At the vdW-DF-cx level, orthorhombic AgYSSe (Cmm2) (+2.25% uniaxial strain along [010]) shows a strain energy of 3.078 meV atom⁻¹ and a longitudinal stress in uniaxial tension (+) or compression (−) of 1.967 GPa. At the PBEsol level, rhombohedral GaBiF6 (R-3) (+1% biaxial strain in the (11-20) plane) shows a strain energy of 0.521 meV atom⁻¹ and an average in-plane stress (tensile positive) of 0.545 GPa. According to GFN1-xTB (tight binding), B2NP (Pmn21) (-1.5% uniaxial strain along [010]) has a strain energy of 3.213 meV atom⁻¹ and a longitudinal stress in uniaxial tension (+) or compression (−) of -7.808 GPa. At the PET-MAD-S 1.6 (machine-learned potential) level, tetragonal La2SrS2F4 (I4/mmm) (+1% biaxial strain in the (001) plane, other dimensions held) shows a strain energy of 2.274 meV atom⁻¹ and an average in-plane stress (tensile positive) of 1.964 GPa.